{"compound": "rhombohedral hafnium titanium nitride Hf4Ti3N7", "space_group": "R3m, No. 160", "system": "C-on-N substitution (C_N) (site 5 of 7), with 4.76% carbon", "method": "r²SCAN", "density of states within about 0.4 eV of the Fermi level [states/eV per atom]": 0.339}
{"compound": "tetragonal Ti-Nb-Zn compound Ti4Nb4Zn", "space_group": "I4/mmm, No. 139", "system": "neutral Zn on the Nb site (Zn_Nb), calculated in a cell of 27 atoms", "method": "vdW-DF3-opt2", "density of states within about 0.4 eV of the Fermi level [states/eV per atom]": 1.205}
{"compound": "Sc3Si5", "space_group": "P31m", "system": "neutral Sc interstitial, 24-atom cell", "method": "HSE06", "remark": "doubtful: the average over energy may be far from the value at the Fermi level itself, and can even change the other way", "density of states within about 0.4 eV of the Fermi level [states/eV per atom]": 0.330}
{"compound": "orthorhombic hafnium palladium nickel silicide Hf3PdNiSi3", "space_group": "Amm2, No. 38", "method": "HSE06", "density of states within about 0.4 eV of the Fermi level [states/eV per atom]": 0.298}
{"compound": "orthorhombic Pd-Al compound PdAl3", "space_group": "Pnma, No. 62", "method": "SOGGA11", "density of states within about 0.4 eV of the Fermi level [states/eV per atom]": 0.261}
{"compound": "cubic Ir-Sn compound IrSn2", "space_group": "Fm-3m, No. 225", "method": "SCAN", "density of states within about 0.4 eV of the Fermi level [states/eV per atom]": 0.414}
{"compound": "tetragonal Ti-Al-Sn compound Ti2AlSn", "space_group": "P4/mmm, No. 123", "system": "neutral Al monovacancy (V_Al), calculated in a cell of 32 atoms", "method": "GGA-PBEsol", "density of states within about 0.4 eV of the Fermi level [states/eV per atom]": 0.849}
{"compound": "orthorhombic Pd-In compound PdIn2", "space_group": "Fddd, No. 70", "method": "GGA-PBEsol", "density of states within about 0.4 eV of the Fermi level [states/eV per atom]": 0.354, "shear modulus (Hill average) [GPa]": 37.63, "Young's modulus (Hill average) [GPa]": 99.92, "Poisson's ratio (Hill average)": 0.328, "longitudinal speed of sound in a polycrystal [km/s]": 3.975, "transverse speed of sound in a polycrystal [km/s]": 2.012}
{"compound": "cubic Ti-Ni-Cu compound TiNi4Cu", "space_group": "F-43m, No. 216", "system": "Fe-on-Cu substitution (Fe_Cu), site fraction 1/4", "method": "GGA-PBEsol", "density of states within about 0.4 eV of the Fermi level [states/eV per atom]": 0.887, "spin polarisation near the Fermi level [%]": -21.74, "net spin moment of the cell [μB]": 3.65, "largest spin moment on one atom [μB]": 2.822}
{"compound": "Nb3Ir", "space_group": "Pm-3n", "system": "Li substituting for Nb, 1 in 24", "method": "GGA-PBEsol", "density of states within about 0.4 eV of the Fermi level [states/eV per atom]": 0.733}
{"compound": "orthorhombic titanium oxide Ti4O", "space_group": "Pmmm, No. 47", "system": "neutral O monovacancy (V_O) (site 1 of 3), calculated in a cell of 30 atoms", "method": "HSE06", "remark": "doubtful: the average over energy may be far from the value at the Fermi level itself, and can even change the other way", "density of states within about 0.4 eV of the Fermi level [states/eV per atom]": 0.497}
{"compound": "triclinic Mo4Sc4B3C3", "space_group": "P-1, No. 2", "method": "r²SCAN", "density of states within about 0.4 eV of the Fermi level [states/eV per atom]": 0.457, "energy of mixing from Sc2Mo2C3 and Sc2Mo2B3 in the C2/m structure [meV/atom]": 9.852}